Relaxed structures from a DFT study of these cases:
- an O vacancy with 2 N in place of 2 O beside it near the interface of amorphous Al2O3 on monolayer MoS2
- an O vacancy near the interface of amorphous Al2O3 on monolayer MoS2

They can include metastable forms and reference structures, such as a clean host or a free molecule. Learned potentials proposed many of the starting structures, and made any amorphous part.

A periodic cell (Al60H8Mo16N2O91S32), relaxed in r2SCAN+rVV10:
209
Lattice="12.6898 0 0 0 10.9897 0 0 0 19.6064" pbc="T T T"
S 3.591 1.601 1.522
S 6.757 1.607 1.521
S 9.93 1.607 1.526
S 1.994 4.365 1.535
S 5.175 4.355 1.516
S 8.341 4.357 1.516
S 11.522 4.359 1.514
S 0.417 7.109 1.512
S 3.592 7.098 1.524
S 6.754 7.101 1.527
S 9.916 7.112 1.521
S 2.012 9.842 1.543
S 5.173 9.842 1.534
S 8.338 9.845 1.526
S 11.49 9.848 1.544
S 0.392 1.62 1.589
Mo 2.006 0.693 3.089
Mo 5.174 0.69 3.083
Mo 8.339 0.689 3.078
Mo 11.505 0.686 3.101
Mo 3.59 3.437 3.075
Mo 6.759 3.439 3.08
Mo 0.408 3.461 3.108
Mo 9.932 3.452 3.075
Mo 2 6.193 3.083
Mo 5.173 6.179 3.084
Mo 8.339 6.183 3.079
Mo 11.516 6.195 3.061
Mo 0.403 8.93 3.081
Mo 3.592 8.922 3.089
Mo 6.759 8.929 3.09
Mo 9.918 8.935 3.095
S 3.592 1.604 4.632
S 6.758 1.61 4.642
S 9.923 1.622 4.629
S 5.172 4.345 4.639
S 2.012 4.366 4.644
S 8.346 4.353 4.641
S 11.507 4.391 4.627
S 0.407 7.102 4.634
S 3.587 7.093 4.649
S 6.755 7.093 4.645
S 9.928 7.096 4.638
S 1.993 9.837 4.625
S 5.171 9.849 4.647
S 0.414 1.612 4.656
S 11.511 9.841 4.655
S 8.337 9.853 4.652
H 8.771 6.897 6.93
H 8.818 1.405 6.98
O 11.448 3.265 7.189
H 3.275 2.15 7.332
H 1.468 9.869 7.302
O 2.31 2.457 7.394
O 0.441 8.661 7.572
O 2.165 10.549 7.605
O 4.82 1.986 7.723
O 6.71 4.406 7.681
O 12.278 0.454 7.839
O 9.361 1.376 7.769
N 1.091 5.35 7.836
O 8.449 6.868 7.838
Al 11.095 1.802 7.984
O 4.02 4.83 7.956
O 10.306 8.999 8.12
Al 1.287 1.142 8.227
Al 2.389 4.126 8.212
Al 12.424 4.217 8.239
Al 1.068 7.139 8.224
O 2.869 7.705 8.188
Al 5.348 3.57 8.313
O 5.665 7.165 8.314
Al 11.875 9.655 8.281
Al 7.044 5.903 8.411
O 4.967 9.871 8.415
Al 4.064 6.468 8.627
Al 3.193 9.428 8.556
Al 5.382 0.638 8.669
O 6.995 1.047 9.146
O 0.484 2.717 9.116
Al 9.314 7.95 9.054
Al 6.032 8.602 9.302
Al 8.721 1.425 9.475
O 7.751 8.873 9.685
O 2.136 0.988 9.77
O 10.678 1.948 9.753
O 11.642 4.621 9.769
O 2.751 3.797 9.945
O 0.242 7.278 9.854
O 5.356 3.485 10.138
O 7.118 5.96 10.102
O 12.18 9.956 10.075
O 9.455 10.974 10.245
O 2.791 9.484 10.285
O 4.827 0.785 10.376
O 3.76 6.33 10.395
N 10.018 6.961 10.406
Al 1.691 2.545 10.549
Al 11.635 6.202 10.519
O 8.064 2.552 10.691
Al 11.742 3.074 10.736
Al 11.154 0.268 10.844
Al 6.256 1.973 10.83
Al 3.236 0.25 10.937
O 5.194 8.616 10.864
Al 4.039 4.562 10.994
Al 0.387 8.695 10.956
Al 8.314 9.966 11.036
O 12.486 1.329 11.381
Al 3.458 7.907 11.388
O 0.585 3.43 11.728
Al 6.777 5.654 11.704
O 7.013 10.943 11.726
O 10.521 3.634 12.029
Al 9.206 7.264 11.965
O 1.703 7.97 11.995
Al 5.642 9.903 12.02
O 2.59 1.724 12.082
Al 8.811 3.163 12.133
O 12.302 5.798 12.23
O 9.224 8.998 12.152
O 5.248 5.043 12.342
O 12.031 8.498 12.417
O 3.962 10.399 12.41
O 2.904 4.387 12.494
O 5.969 2.258 12.63
O 7.671 4.378 12.647
O 10.727 10.95 12.589
O 7.643 6.828 12.67
Al 0.725 1.682 12.875
Al 1.024 4.507 13.06
Al 0.454 7.195 13.115
O 4.016 7.336 13.091
O 8.777 1.77 13.21
Al 10.869 4.915 13.29
Al 10.673 9.319 13.286
O 9.989 6.492 13.428
O 6.235 9.036 13.4
Al 3.214 2.783 13.576
O 1.382 0.118 13.695
Al 6.07 3.92 13.731
Al 3.534 5.693 13.73
Al 10.307 1.14 13.795
Al 7.096 1.384 13.78
O 1.646 5.967 13.924
Al 3.125 10.845 13.853
O 11.994 1.678 14.121
O 1.487 2.937 14.089
Al 8.223 5.704 14.05
O 12.24 4.425 14.336
Al 4.898 8.303 14.288
O 9.512 4.323 14.391
O 4.299 3.965 14.471
O 3.759 1.321 14.587
O 9.416 8.829 14.631
O 12.234 7.228 14.7
O 6.6 5.345 14.765
O 11.736 9.81 14.844
O 6.958 0.011 14.877
O 6.846 2.732 14.893
Al 7.467 9.225 14.885
O 3.634 9.511 14.912
Al 0.275 0.028 15.065
O 9.818 0.5 15.322
Al 12.562 2.897 15.445
O 3.791 6.163 15.524
Al 10.147 7.185 15.489
O 6.018 8.319 15.636
Al 0.013 5.705 15.727
O 8.511 6.547 15.68
Al 12.564 8.436 16.004
Al 9.834 4.36 16.129
O 1.167 9.687 16.141
Al 9.953 9.831 16.182
O 0.534 1.346 16.251
Al 4.107 1.493 16.338
Al 4.277 4.527 16.295
O 10.968 5.714 16.273
O 10.834 2.876 16.405
O 0.666 4.189 16.525
Al 2.895 9.599 16.51
Al 7.082 5.612 16.566
O 8.183 9.722 16.582
Al 6.977 2.88 16.671
O 3.311 3.002 16.688
O 1.018 7.02 16.651
O 10.906 8.358 16.702
Al 7.045 0.131 16.755
Al 9.859 1.452 16.802
O 5.726 1.413 16.929
O 8.277 4.215 16.927
Al 2.749 6.731 16.882
O 5.82 4.219 16.993
O 3.041 0.262 17.174
O 8.15 1.542 17.207
O 3.655 8.229 17.343
Al 5.603 8.17 17.321
Al 2.023 3.826 17.546
O 10.535 0.012 17.604
Al 1.405 0.853 17.677
O 3.022 5.237 17.739
O 6.367 6.727 17.736
O 5.915 9.9 17.807
H 11.343 10.862 18.137
H 5.357 10.34 18.458
O 1.582 2.428 18.568
O 0.383 10.836 18.622
H 0.68 10.204 19.279
H 1.044 2.442 19.382

A periodic cell (Al60H8Mo16N2O91S32, charge +1, net moment 1 μB), relaxed in r2SCAN+rVV10:
209
Lattice="12.6898 0 0 0 10.9897 0 0 0 19.6064" pbc="T T T"
S 3.601 1.595 1.515
S 6.767 1.597 1.515
S 9.938 1.597 1.519
S 5.185 4.346 1.511
S 8.35 4.348 1.509
S 11.531 4.35 1.503
S 2.005 4.355 1.526
S 0.426 7.1 1.501
S 3.603 7.089 1.515
S 6.764 7.093 1.521
S 9.924 7.104 1.514
S 2.022 9.834 1.534
S 5.184 9.835 1.528
S 8.348 9.836 1.522
S 11.497 9.839 1.536
S 0.4 1.608 1.583
Mo 2.017 0.685 3.082
Mo 5.183 0.682 3.077
Mo 8.349 0.68 3.074
Mo 11.514 0.676 3.094
Mo 3.6 3.429 3.07
Mo 6.77 3.43 3.074
Mo 9.943 3.443 3.067
Mo 0.418 3.452 3.097
Mo 2.01 6.185 3.072
Mo 5.183 6.171 3.077
Mo 8.348 6.174 3.073
Mo 11.526 6.186 3.051
Mo 0.411 8.921 3.071
Mo 3.603 8.913 3.08
Mo 6.769 8.921 3.084
Mo 9.928 8.926 3.09
S 0.424 1.605 4.646
S 3.601 1.596 4.627
S 6.768 1.6 4.636
S 9.936 1.614 4.621
S 5.183 4.338 4.634
S 8.357 4.344 4.633
S 2.019 4.36 4.634
S 11.518 4.383 4.614
S 0.417 7.093 4.623
S 3.596 7.085 4.64
S 6.765 7.086 4.639
S 9.938 7.085 4.632
S 2.002 9.826 4.612
S 5.18 9.84 4.64
S 8.347 9.844 4.647
S 11.523 9.832 4.647
H 8.793 1.297 6.946
H 8.818 6.773 6.954
H 1.595 10.081 7.096
O 11.443 3.319 7.201
H 3.267 2.223 7.336
O 2.307 2.539 7.407
O 0.499 8.688 7.589
O 2.215 10.674 7.587
O 9.328 1.398 7.735
O 12.306 0.53 7.815
O 4.826 2.065 7.757
Al 11.06 1.836 7.939
O 6.807 4.473 7.926
N 1.096 5.388 7.857
O 8.507 6.929 7.856
O 4.061 4.88 7.981
O 10.345 9.215 7.998
Al 1.276 1.24 8.227
Al 2.415 4.194 8.211
Al 1.118 7.171 8.221
O 2.931 7.728 8.226
Al 11.961 9.737 8.244
Al 12.414 4.269 8.254
Al 5.379 3.627 8.368
O 4.898 9.91 8.449
O 5.767 7.13 8.549
Al 7.197 5.957 8.631
Al 3.106 9.469 8.584
Al 5.347 0.688 8.679
Al 4.114 6.492 8.693
Al 9.315 8.2 8.873
O 6.976 1.035 9.154
O 0.454 2.78 9.157
Al 5.987 8.708 9.322
Al 8.713 1.444 9.451
O 7.737 8.936 9.615
O 10.636 1.982 9.701
O 2.121 1.053 9.766
O 11.597 4.702 9.781
O 0.375 7.323 9.886
O 2.754 3.845 9.952
O 12.205 9.96 10.053
O 5.374 3.537 10.193
N 10.129 7.135 10.224
O 9.445 10.976 10.22
O 7.608 6.067 10.339
O 2.584 9.528 10.302
O 4.795 0.814 10.393
O 3.794 6.328 10.452
Al 11.785 6.27 10.54
Al 1.689 2.607 10.556
O 8.045 2.55 10.688
Al 11.715 3.068 10.703
Al 11.139 0.219 10.84
Al 6.255 1.97 10.859
O 5.13 8.668 10.877
Al 0.592 8.791 10.932
Al 3.187 0.308 10.962
Al 4.009 4.557 11.047
Al 8.305 9.982 11.027
O 12.404 1.323 11.392
Al 3.488 7.852 11.479
O 0.552 3.419 11.733
Al 8.914 7.103 11.695
O 7.001 10.935 11.706
Al 6.734 5.609 11.774
O 10.502 3.593 12.001
O 9.208 8.832 11.973
Al 5.598 9.954 12.043
O 2.567 1.759 12.081
Al 8.796 3.138 12.136
O 1.766 7.967 12.085
O 12.358 5.797 12.217
O 12.069 8.473 12.327
O 5.221 4.994 12.365
O 3.908 10.416 12.403
O 2.858 4.41 12.531
O 10.646 10.831 12.565
O 5.975 2.229 12.657
O 7.657 4.352 12.666
O 7.47 6.857 12.746
Al 0.684 1.682 12.861
O 9.841 6.318 13.014
Al 0.986 4.507 13.069
Al 0.448 7.203 13.122
O 4.043 7.28 13.146
O 8.774 1.741 13.199
Al 10.826 4.875 13.242
Al 10.626 9.159 13.194
O 6.195 9.081 13.406
Al 3.174 2.771 13.617
O 1.357 0.104 13.658
Al 10.295 1.059 13.761
Al 7.108 1.372 13.815
Al 6.061 3.891 13.781
Al 3.489 5.671 13.809
Al 3.094 10.823 13.873
Al 8.231 5.715 14.024
O 1.592 5.954 14.001
O 11.963 1.633 14.1
O 1.442 2.923 14.092
O 12.195 4.411 14.312
Al 4.909 8.296 14.307
O 9.517 4.348 14.406
O 4.277 3.947 14.496
O 3.722 1.304 14.604
O 9.427 8.75 14.579
O 12.133 7.214 14.678
O 6.614 5.312 14.787
O 11.703 9.787 14.847
O 6.852 2.71 14.923
Al 7.475 9.195 14.883
O 3.638 9.494 14.917
O 6.971 10.977 14.885
Al 0.253 0.007 15.039
O 9.788 0.497 15.305
Al 12.537 2.873 15.432
O 3.772 6.127 15.572
O 6.037 8.287 15.637
Al 0.012 5.689 15.688
O 8.53 6.529 15.671
Al 10.137 7.193 15.706
Al 12.56 8.428 15.987
Al 9.834 4.346 16.137
O 1.172 9.666 16.09
Al 9.995 9.849 16.126
O 0.522 1.321 16.228
Al 4.259 4.502 16.35
O 10.975 5.7 16.331
Al 4.098 1.468 16.361
O 10.831 2.862 16.393
O 0.655 4.172 16.494
Al 2.888 9.577 16.515
O 8.223 9.687 16.548
Al 7.075 5.568 16.571
O 0.998 7.018 16.614
Al 6.974 2.845 16.703
O 3.297 2.978 16.716
Al 7.062 0.092 16.761
Al 9.855 1.443 16.794
O 10.924 8.39 16.763
O 5.724 1.373 16.933
O 8.278 4.19 16.94
Al 2.72 6.713 16.911
O 5.812 4.183 17.015
O 3.024 0.239 17.178
O 8.151 1.511 17.223
Al 5.605 8.135 17.323
O 3.65 8.207 17.346
Al 1.985 3.803 17.549
O 10.564 0.012 17.562
Al 1.382 0.831 17.664
O 6.372 6.693 17.732
O 2.98 5.214 17.769
O 5.945 9.859 17.806
H 11.351 10.843 18.119
H 5.415 10.295 18.483
O 1.53 2.404 18.557
O 0.38 10.777 18.587
H 0.677 10.196 19.29
H 0.999 2.409 19.377

A periodic cell (Al60H8Mo16N2O91S32, charge +3, net moment 1 μB), relaxed in HSE06+D3(BJ):
209
Lattice="12.6898 0 0 0 10.9897 0 0 0 19.6064" pbc="T T T"
S 3.731 1.756 1.578
S 6.902 1.754 1.589
S 10.065 1.752 1.597
S 2.131 4.504 1.59
S 5.316 4.498 1.579
S 8.482 4.501 1.586
S 11.657 4.505 1.578
S 3.732 7.24 1.575
S 6.895 7.247 1.589
S 0.551 7.252 1.569
S 10.052 7.258 1.589
S 2.144 9.994 1.588
S 5.32 9.995 1.586
S 8.481 9.993 1.6
S 11.616 9.989 1.614
S 0.525 1.766 1.65
Mo 2.146 0.845 3.119
Mo 5.311 0.839 3.122
Mo 8.479 0.835 3.133
Mo 11.643 0.828 3.144
Mo 0.546 3.609 3.146
Mo 3.727 3.586 3.116
Mo 6.898 3.585 3.127
Mo 10.075 3.598 3.125
Mo 2.139 6.34 3.116
Mo 5.309 6.325 3.121
Mo 8.477 6.328 3.126
Mo 11.654 6.34 3.105
Mo 0.538 9.074 3.115
Mo 3.736 9.068 3.113
Mo 6.896 9.077 3.132
Mo 10.055 9.076 3.15
S 3.728 1.755 4.648
S 11.651 4.541 4.648
S 2.137 9.981 4.618
S 0.553 1.758 4.668
S 6.891 1.755 4.667
S 10.072 1.766 4.656
S 2.149 4.517 4.659
S 5.308 4.496 4.659
S 8.484 4.499 4.667
S 0.548 7.248 4.651
S 3.725 7.244 4.657
S 6.887 7.241 4.663
S 10.066 7.233 4.667
S 5.306 9.995 4.66
S 8.469 9.994 4.682
S 11.657 9.984 4.675
H 2.064 10.775 6.576
H 8.633 1.307 6.865
H 8.853 6.697 6.995
O 11.459 3.381 7.152
H 3.103 2.264 7.256
O 2.204 2.632 7.414
O 2.185 10.978 7.516
O 9.169 1.463 7.642
O 10.414 9.29 7.728
Al 10.918 1.926 7.832
O 4.917 2.075 7.752
O 8.461 7.035 7.81
O 12.189 0.617 7.866
N 1.032 5.399 7.913
O 0.747 8.846 7.911
O 6.808 4.511 8.022
O 4.03 4.851 7.96
Al 1.14 1.364 8.236
Al 2.371 4.239 8.216
Al 12.337 4.3 8.304
Al 11.971 9.827 8.255
Al 5.367 3.64 8.364
Al 1.069 7.126 8.357
O 2.863 7.66 8.378
Al 8.994 8.677 8.397
Al 2.546 9.46 8.45
O 4.549 9.962 8.396
O 5.692 7.121 8.49
Al 7.159 6.042 8.618
Al 5.201 0.656 8.671
Al 4.077 6.437 8.688
O 7.355 9.293 8.97
Al 5.655 8.772 9.089
O 0.342 2.816 9.227
O 6.94 0.836 9.312
Al 8.709 1.666 9.394
O 10.398 2.31 9.507
O 1.984 1.113 9.764
O 11.53 4.741 9.834
O 0.159 7.292 9.929
O 2.703 3.873 9.958
O 12.058 9.847 10.075
O 9.358 0.125 10.173
O 5.327 3.493 10.194
N 9.376 8.229 10.179
O 2.23 9.658 10.223
O 4.658 0.842 10.363
O 7.582 6.083 10.365
Al 7.774 10.413 10.368
O 3.908 6.19 10.452
Al 1.659 2.646 10.563
O 7.897 2.581 10.685
Al 11.59 2.984 10.661
Al 11.808 6.158 10.774
O 5.053 8.615 10.8
Al 3.054 0.258 10.897
Al 6.109 1.934 10.893
Al 0.672 8.775 10.88
Al 10.956 10.879 10.973
Al 4.017 4.464 11.053
O 8.596 8.824 11.151
O 11.972 1.242 11.444
Al 8.813 6.99 11.433
Al 3.623 7.603 11.506
O 6.809 10.919 11.749
O 0.459 3.238 11.775
Al 6.779 5.487 11.822
O 10.339 6.265 11.875
O 1.919 7.805 11.942
O 10.45 3.541 12.023
O 2.467 1.663 12.078
Al 8.762 3.068 12.11
Al 5.5 9.822 12.06
O 12.655 5.688 12.261
O 3.821 10.329 12.34
O 5.242 4.926 12.383
O 12.325 8.441 12.383
O 2.864 4.269 12.528
O 10.493 10.396 12.638
O 5.877 2.194 12.674
Al 0.548 1.587 12.791
O 7.641 4.249 12.755
O 7.713 6.722 12.78
O 8.77 1.63 13.121
Al 1.007 4.385 13.09
Al 10.904 4.937 13.052
Al 0.715 7.123 13.12
O 4.066 7.109 13.176
O 6.095 8.889 13.399
Al 11.074 8.946 13.521
O 1.277 0.009 13.623
Al 3.11 2.651 13.613
Al 10.263 0.842 13.662
Al 7.067 1.286 13.73
Al 6.007 3.79 13.783
Al 3.019 10.736 13.816
Al 3.521 5.512 13.864
O 11.906 1.485 14.083
O 1.374 2.823 14.088
O 1.681 5.809 14.073
Al 8.035 5.723 14.204
O 12.149 4.379 14.268
O 9.608 4.892 14.276
Al 4.782 8.162 14.377
O 4.234 3.848 14.512
O 9.673 8.339 14.452
O 3.653 1.198 14.586
O 12.323 7.257 14.614
O 6.474 5.258 14.829
Al 7.255 9.154 14.848
O 6.858 10.907 14.814
O 6.882 2.632 14.863
O 3.535 9.398 14.881
O 11.711 9.787 14.982
Al 0.28 10.985 15.08
O 9.719 0.394 15.229
Al 12.512 2.825 15.36
Al 0.018 5.657 15.643
O 3.82 6.085 15.598
O 5.92 8.271 15.685
O 8.347 6.546 15.819
Al 9.978 7.169 15.862
Al 9.852 4.38 16.017
Al 12.586 8.344 16.077
O 1.152 9.625 16.125
Al 10.029 9.818 16.119
O 0.505 1.313 16.234
O 10.742 2.845 16.183
Al 4.055 1.397 16.339
O 10.969 5.73 16.317
O 8.228 9.575 16.344
O 0.606 4.121 16.449
Al 4.239 4.432 16.4
Al 2.86 9.537 16.523
Al 6.955 2.752 16.635
Al 7.035 0.023 16.698
Al 9.809 1.419 16.665
O 3.267 2.909 16.698
Al 6.986 5.485 16.66
O 0.994 6.946 16.653
O 8.279 4.124 16.768
O 10.908 8.352 16.801
O 5.7 1.293 16.851
Al 2.723 6.652 16.92
O 5.807 4.072 17.035
O 8.123 1.427 17.146
O 2.99 0.193 17.173
Al 5.542 8.083 17.382
O 3.619 8.168 17.354
O 10.54 0.026 17.485
Al 1.936 3.74 17.504
Al 1.356 0.808 17.682
O 2.961 5.13 17.732
O 6.238 6.607 17.773
O 6.026 9.786 17.828
H 11.315 10.883 18.067
O 1.508 2.381 18.553
H 5.681 10.185 18.634
O 0.31 10.775 18.566
H 1.039 2.388 19.409
H 0.527 10.293 19.362

A periodic cell (Al60H8Mo16N2O91S32, charge +3, net moment 1 μB), relaxed in HSE06+D3(BJ):
209
Lattice="12.6898 0 0 0 10.9897 0 0 0 19.6064" pbc="T T T"
S 3.766 1.734 1.594
S 6.938 1.732 1.606
S 10.102 1.73 1.613
S 2.167 4.483 1.606
S 5.352 4.477 1.596
S 8.517 4.48 1.602
S 11.693 4.485 1.592
S 0.588 7.232 1.585
S 3.768 7.219 1.591
S 6.931 7.226 1.606
S 10.087 7.237 1.605
S 2.178 9.973 1.603
S 5.356 9.974 1.601
S 8.516 9.972 1.616
S 11.653 9.967 1.631
S 0.561 1.744 1.667
Mo 2.182 0.823 3.136
Mo 5.347 0.818 3.138
Mo 8.515 0.814 3.15
Mo 3.763 3.565 3.132
Mo 6.934 3.564 3.144
Mo 10.111 3.577 3.14
Mo 2.175 6.319 3.131
Mo 5.345 6.304 3.137
Mo 8.513 6.307 3.142
Mo 11.69 6.32 3.119
Mo 3.771 9.047 3.128
Mo 0.574 9.053 3.132
Mo 6.932 9.056 3.148
Mo 11.678 0.807 3.16
Mo 0.582 3.588 3.161
Mo 10.09 9.054 3.166
S 2.174 9.959 4.635
S 0.588 1.737 4.683
S 3.763 1.734 4.664
S 6.927 1.733 4.684
S 10.109 1.745 4.672
S 2.185 4.497 4.675
S 5.343 4.475 4.675
S 8.521 4.478 4.684
S 11.688 4.522 4.661
S 0.584 7.227 4.667
S 3.761 7.223 4.673
S 6.923 7.22 4.68
S 10.103 7.211 4.684
S 5.341 9.974 4.675
S 8.505 9.972 4.699
S 11.692 9.962 4.692
H 2.077 10.788 6.584
H 8.631 1.306 6.865
H 8.881 6.674 7.05
O 11.469 3.388 7.15
H 3.106 2.269 7.272
O 2.207 2.64 7.425
O 2.188 -0.001 7.526
O 9.166 1.482 7.638
Al 10.915 1.938 7.832
O 4.914 2.083 7.763
O 10.413 9.267 7.79
O 12.182 0.623 7.874
N 1.037 5.408 7.916
O 8.486 7.01 7.864
O 0.751 8.856 7.917
O 4.036 4.859 7.974
O 6.814 4.506 8.056
Al 1.135 1.373 8.242
Al 2.375 4.248 8.222
Al 12.341 4.31 8.304
Al 11.975 9.833 8.274
Al 5.365 3.642 8.385
Al 1.074 7.136 8.362
O 2.869 7.667 8.383
Al 8.993 8.65 8.446
O 4.562 9.965 8.394
O 5.701 7.125 8.504
Al 2.552 9.467 8.454
Al 5.206 0.66 8.675
Al 7.159 6.037 8.652
Al 4.082 6.446 8.7
O 7.374 9.29 8.98
Al 5.668 8.78 9.095
O 0.339 2.827 9.231
O 6.943 0.838 9.309
Al 8.706 1.689 9.389
O 10.389 2.346 9.499
O 1.973 1.121 9.773
O 11.533 4.76 9.831
O 0.162 7.306 9.934
O 2.7 3.883 9.965
O 12.075 9.867 10.09
O 9.373 0.155 10.162
O 5.321 3.494 10.214
O 9.409 8.243 10.178
O 2.238 9.664 10.228
O 4.653 0.841 10.365
O 7.58 6.107 10.398
Al 7.787 10.44 10.385
O 3.91 6.201 10.464
Al 1.653 2.657 10.568
O 7.889 2.586 10.691
Al 11.582 3.004 10.661
Al 11.804 6.176 10.77
O 5.056 8.634 10.803
Al 3.047 0.267 10.9
Al 6.105 1.927 10.914
Al 0.676 8.786 10.89
Al 10.957 10.891 10.976
Al 4.011 4.471 11.066
N 8.603 8.834 11.164
O 11.955 1.263 11.451
Al 8.776 7.029 11.486
Al 3.625 7.618 11.514
O 0.452 3.253 11.777
Al 6.768 5.485 11.845
O 10.323 6.305 11.848
O 6.794 10.98 11.751
O 1.917 7.814 11.949
O 10.44 3.572 12.019
O 2.459 1.673 12.083
Al 8.758 3.077 12.114
Al 5.498 9.855 12.052
O 12.63 5.701 12.269
O 3.815 10.34 12.345
O 5.228 4.933 12.404
O 12.322 8.452 12.391
O 2.855 4.277 12.536
O 10.481 10.398 12.637
O 5.857 2.204 12.691
Al 0.538 1.599 12.794
O 7.628 4.241 12.77
O 7.679 6.709 12.824
Al 10.898 4.966 13.047
O 8.768 1.638 13.123
Al 0.998 4.396 13.097
Al 0.709 7.133 13.126
O 4.067 7.125 13.185
O 6.103 8.919 13.386
Al 11.058 8.945 13.524
O 1.266 0.016 13.62
Al 3.101 2.659 13.619
Al 10.254 0.845 13.666
Al 7.061 1.287 13.729
Al 5.993 3.784 13.799
Al 3.008 10.747 13.818
Al 3.522 5.52 13.87
O 11.896 1.49 14.086
O 1.362 2.83 14.091
O 1.676 5.823 14.069
Al 8.018 5.71 14.231
O 12.139 4.39 14.271
O 9.606 4.91 14.278
Al 4.791 8.198 14.36
O 4.224 3.845 14.521
O 9.649 8.344 14.456
O 3.638 1.205 14.593
O 12.305 7.26 14.616
Al 7.276 9.153 14.843
O 6.868 10.907 14.816
O 6.878 2.626 14.873
O 6.459 5.243 14.854
O 3.537 9.414 14.882
O 11.697 9.791 14.983
Al 0.268 -0.001 15.078
O 9.712 0.4 15.234
Al 12.502 2.831 15.362
O 3.805 6.069 15.61
Al 0.003 5.66 15.65
O 5.928 8.27 15.671
O 8.338 6.538 15.84
Al 9.964 7.174 15.873
Al 9.844 4.386 16.022
Al 12.576 8.347 16.078
O 1.144 9.625 16.116
Al 10.025 9.827 16.13
O 0.495 1.314 16.235
O 10.734 2.851 16.185
Al 4.044 1.398 16.345
O 10.958 5.736 16.327
Al 4.23 4.429 16.412
O 8.228 9.575 16.354
O 0.596 4.125 16.453
Al 2.851 9.539 16.52
Al 6.946 2.745 16.643
Al 7.029 0.019 16.698
Al 9.8 1.425 16.67
O 3.256 2.91 16.71
Al 6.974 5.476 16.678
O 0.983 6.948 16.654
O 8.272 4.119 16.774
O 10.9 8.357 16.804
O 5.69 1.286 16.852
Al 2.712 6.649 16.925
O 5.797 4.062 17.055
O 2.978 0.193 17.177
O 8.114 1.424 17.155
O 3.611 8.169 17.345
Al 5.533 8.081 17.366
O 10.536 0.035 17.491
Al 1.923 3.743 17.513
Al 1.346 0.811 17.684
O 2.946 5.133 17.749
O 6.219 6.605 17.776
O 6.016 9.781 17.82
H 11.317 10.894 18.068
O 1.491 2.382 18.557
H 5.671 10.178 18.627
O 0.302 10.77 18.562
H 1.037 2.385 19.422
H 0.505 10.299 19.369
